First-principles data

PBEsol run on MnPt6Ni5 (space group P2/m) (remark: without LO-TO splitting) finished: highest zone-center phonon = 260 cm⁻¹
PBEsol run on BaRhPdBi2 (space group P2_1/m) (remark: without LO-TO splitting) finished: highest zone-center phonon = 171 cm⁻¹